First-principles data

formula, space group, theory, theoretical band gap [eV]
zinc lead arsenide ZnPbAs2, "R3m, rhombohedral", DFT (r2SCAN), 0.0